{"formula": "bond-breaking step MoO2* → MoO* + O* on carbon-precovered molybdenum (110), 7.1 C nm⁻²", "case": "1.12 nm² cell", "xc": "r²SCAN+rVV10//rev-vdW-DF2", "remark": "this method puts whole depositions too far uphill; the surface itself rearranges; the layer rearranges into a higher form than its reference, and a lower one may exist; the layer rearranges into a lower form than its reference; the layer has a lower arrangement that the search missed; the search may have missed a lower arrangement of the layer; may include a further rebuilding of the surface", "reaction energy with each species adsorbed separately [eV]": -0.81}
{"formula": "amorphous In-Ga-Zn oxide (In:Ga:Zn = 2:1:3)", "case": "Zn atom (bonded to 4 O; 3.82 Å from the defect) at an O vacancy holding one H (charge +1; as H on metal; the missing O was bonded to 3 In; nearest metals In at 2.1 Å, In at 2.2 Å, In at 2.6 Å, Ga at 2.7 Å and Ga at 3.2 Å)", "xc": "HSE06 on r²SCAN geometries", "remark": "such values missed their lab check; a learned potential made the glass", "⁶⁷Zn NQCC (C_Q) [MHz]": -17.6}
{"formula": "Pt(PF3)(ads) → Pt(ads) + PF3(ads) on PtSi(011) (b < a < c), Si termination, Si precoverage 10.1 nm⁻²", "case": "1.58 nm² cell", "xc": "RPBE//rev-vdW-DF2", "remark": "this method puts whole depositions too far uphill; the surface itself rearranges", "reaction energy with each species adsorbed separately [eV]": 0.82}
{"formula": "hydroxylated anatase TiO2(001) surface (4.7 terminal OH/nm²)", "case": "surface O atom (bonded to O and 2 Ti; 1.5 Å below the adsorbate-free surface's top heavy atom) beside reacted XeF2 (split into Xe (with no bond to the surface) and 2 × F (on Ti)), coverage 0.78 per nm²", "xc": "PBEsol ΔSCF on r²SCAN+rVV10 geometries", "remark": "its lab check passed, but had no case like this; the real surface's full reconstruction is left out; other products may be lower", "BE(O 1s) relative to E_vac of the surface prior to adsorption (single-line experimental calibration) [eV]": 537.98, "O 1s relative binding energy (substrate line set to zero) [eV]": 2.30}
{"formula": "Si-site vacancy close to the SiO2/Si0.5Ge0.5(001) interface with relaxed Si0.5Ge0.5", "case": "4.9 Å into the Si0.5Ge0.5 from interface 2, at a site bonded to 2 Ge + 2 Si", "xc": "TASK", "remark": "one site in one model; the defect moves or rebonds away from this site; its rebonding leaves an atom further out short of a bond; the same calculation in HSE06 missed its lab check", "thermodynamic charge transition level ε(0/-2) referenced to the Si0.5Ge0.5 valence band maximum [eV]": 0.09}
{"formula": "C-precovered Ir(111) (3.9 C per nm²) with adsorbed CH2CCHC", "case": "1.03 nm² cell", "xc": "optB88-vdW//rev-vdW-DF2", "remark": "the same calculation in rev-vdW-DF2 missed its lab check on clean surfaces; the search may have missed a lower arrangement of the layer", "ΔE_form (ref. CH4(g) and H2(g)) [eV]": 4.58, "adsorption energy penalty vs. the clean surface (positive = weaker binding) [eV]": 0.84}
{"formula": "gaseous Si(tBu)Cl3", "case": "name: (tert-butyl)trichlorosilane", "xc": "binary-encounter-Bethe (BEB) theory on Hartree-Fock orbitals with an ωB97M-V threshold", "remark": "this method missed its lab check", "maximum total electron-impact ionization cross section [Å²]": 21.6}
{"formula": "CaMgSi2O6 in the amorphous state", "case": "reaction Ca-O + NH3 → Ca-NH2 + H-O of one molecule with one Ca-O bond, lowest found in a search over such bonds", "xc": "r²SCAN+rVV10", "remark": "barely checked against measurements; a learned potential made the glass; probably about 0.2 eV too low, to judge by coupled cluster on molecules; the search is unsure in glasses with a metal; the attacked bond doesn't fully break", "reaction barrier measured from the free molecule and the empty glass [eV]": 0.60}
{"formula": "gaseous MgCl(OiPr)", "case": "name: chloro(isopropoxo)magnesium", "xc": "binary-encounter-Bethe (BEB) theory on G0W0 levels//ωB97X-D3(BJ)", "remark": "this method missed its lab check", "maximum total electron-impact ionization cross section [Å²]": 16.7}
{"formula": "hydroxylated monoclinic HfO2(-111), with 2.3 terminal OH and 2.3 bridging OH per nm²", "case": "band of the bend of OH bonded to two Hf (the 5th highest in wavenumber of 5 such; one mode per cell) at the reacting site after the step O-H* + TiCl4 → O-TiCl3* + HCl, 1.3 nm² cell", "xc": "r²SCAN+rVV10", "remark": "such values missed their lab check in r2SCAN+rVV10; the product may have lower forms", "harmonic normal-mode frequency [cm⁻¹]": 629, "harmonic wavenumber ν̃ of the deuterated analogue (D instead of H) [cm⁻¹]": 469}
{"formula": "iridium oxide", "sg": "P4_2/mnm", "case": "Ar bound to the O vacancy, Ar next to 3 Ir and 6 O", "xc": "DFT (r2SCAN)", "remark": "not checked against measurements", "binding energy of interstitial argon to the vacancy excluding ZPE (positive for attraction) [eV]": 4.35, "vacancy trapping energy of interstitial argon with zero-point correction (positive when trapping is favorable) [eV]": 4.36}
{"formula": "IGZO", "sg": "P2/m", "case": "substitutional Li on the Zn site adjacent to substitutional Li on the Zn site, with its cations ordered, net spin 0 μB at charge 0 and 1 μB at charge -1, in a metastable form at charge -1", "xc": "HISS", "remark": "from an extrapolated curve; such values missed their lab check", "E(q = 0, Req of q = -1) − E(q = 0, Req of q = 0) [eV]": 3.16, "E(q = -1, Req of q = 0) − E(q = -1, Req of q = -1) [eV]": 5.06}
{"formula": "gaseous PhSH", "case": "name: benzenethiol", "xc": "binary-encounter-Bethe (BEB) theory on G0W0 levels//ωB97X-D3(BJ)", "remark": "not checked against measurements", "energy of the electron-impact ionisation cross-section maximum [eV]": 69}
{"formula": "wurtzite aluminum nitride", "case": "substitutional Zr on the Al site adjacent to substitutional Hf on the Al site, charge 0, spin 1, about Cs symmetry, nucleus: Zr with 5 N at 2.09 to 2.79 Å, part of the defect and with the most spin", "xc": "PBEsol on HSE06 geometries", "remark": "not checked against measurements; the ground state is unsure", "quadrupole interaction constant eQV_zz/h for zirconium-91 [MHz]": -24.9}
{"formula": "interstitial B at the coincidence interface of C54 TiSi2(001) with two sheets of graphene", "case": "one solute atom per 0.59 nm², matched at 1:4 surface cells, rotated by 0.1°, graphene strained by -2.8% and -3.4%, with a the shortest axis and c the longest", "xc": "rev-vdW-DF2", "remark": "not checked against measurements; an idealized interface, with no sites tried inside the graphene", "E_seg,min (bulk interstitial reference in TiSi2, negative = bound) [eV]": -0.27}
{"formula": "near-interface Ge dangling bond backed by three Ge, Al2O3 on Ge(001)", "case": "0.6 Å into the Ge from interface 2, the lower (001) face of Ge against Al2O3, total charge 0, reaction: among the atoms of Ge• + HCl, a step that breaks O-Al, Al-Cl, O-H and Al-Cl and forms Ge-Cl, Ge-H and Al-O", "xc": "HISS", "remark": "one path at one site in one model; a more direct path may be much lower; not checked against measurements", "Ea (forward) [eV]": 2.96, "reverse energy barrier [eV]": 0.79}